{"formula": "tetragonal Fe2KAs2", "sg": "I4/mmm, #139", "xc": "AM05", "electronic DOS in a window of about ±0.2 eV centered on the Fermi energy [states/eV per atom]": 0.890, "spin polarization near EF [%]": -66.80, "largest atomic spin magnetic moment [μ_B]": 0.845}